DFT results

| compound | space group | system | method | density of electronic states g(E) within roughly 0.4 eV on either side of the Fermi level [states/eV per atom] |
|---|---|---|---|---|
| WTiGe2Si2 | F222 | substitutional vanadium impurity at the Ti site, with 16.7% vanadium | optB88-vdW | 0.408 |
| Zn3Pd4La2Ge3 | P6/mmm | - | r2SCAN meta-GGA | 0.403 |
| AlPtMo6 | Pm-3 | neutral Pt on the Al site, 32-atom supercell | DFT (PBEsol) | 0.744 |
| WTaGe2Si2 | Amm2 | substitutional Ga impurity at the Ge site (next to 5 Si, 2 Ta and 3 W), 1-in-12 replacement | DFT (PBEsol) | 0.278 |